Relaxed structures from a DFT study of the aqueous cleavage of the Hf-O bond of Hf(OSiH3)2(OH)-OSiH3 (a cluster model of a silicate of Hf) by OH⁻; 3 further explicit waters, hydrolysis

They can include metastable forms and fragments. Learned potentials proposed many of the starting structures.

The reactants' complex (17 H, 1 Hf, 8 O and 3 Si atoms, charge -1, singlet), relaxed in B3LYP-D4 in a continuum of water:
29
pbc="F F F"
O -0.111 2.17 -0.309
Hf -0.094 0.062 -0.36
O -2.121 0.038 0.015
Si -3.585 -0.628 0.165
O 1.954 0.107 -0.508
Si 3.485 0.198 -0.002
O -0.383 -0.159 -2.366
Si -1.56 -0.243 -3.48
O 0.028 -1.988 0.12
O 1.198 2.849 1.908
O 1.346 -2.114 2.428
O 0.199 0.31 1.934
H -0.973 2.61 -0.299
H -3.52 -2.119 0.13
H -4.5 -0.199 -0.931
H -4.231 -0.245 1.454
H 3.833 -0.925 0.918
H 3.752 1.468 0.734
H 4.438 0.142 -1.148
H -0.984 -0.46 -4.836
H -2.364 1.011 -3.528
H -2.501 -1.365 -3.205
H -0.79 -2.497 0.205
H 0.75 2.721 1.021
H 2.147 2.869 1.709
H 2.297 -2.123 2.24
H 0.902 -2.198 1.533
H 0.671 1.153 2.145
H 0.716 -0.442 2.311

The products' complex (17 H, 1 Hf, 8 O and 3 Si atoms, charge -1, singlet), relaxed in B3LYP-D4 in a continuum of water:
29
pbc="F F F"
O 0.026 0.207 -2.812
Hf 0.011 1.107 -0.905
O -0.11 1.566 1.097
Si 0.333 1.28 2.626
O 2.066 1.024 -0.941
Si 3.44 0.248 -0.582
O -2.306 -1.322 0.767
Si -2.964 -1.189 2.27
O -2.072 0.66 -0.801
O 0.921 -2.272 -2.441
O -0.183 3.027 -1.541
O 0.282 -1.081 -0.07
H -0.818 0.118 -3.276
H 1.765 1.631 2.857
H -0.479 2.086 3.581
H 0.166 -0.152 3.002
H 3.477 -0.2 0.839
H 4.621 1.131 -0.799
H 3.631 -0.964 -1.432
H -4.42 -1.493 2.249
H -2.289 -2.166 3.158
H -2.788 0.182 2.814
H -2.525 0.482 -1.637
H 0.635 -1.348 -2.705
H 1.887 -2.27 -2.523
H 0.066 3.304 -2.434
H -0.568 -1.392 0.318
H -2.314 -0.507 0.132
H 0.509 -1.697 -0.81
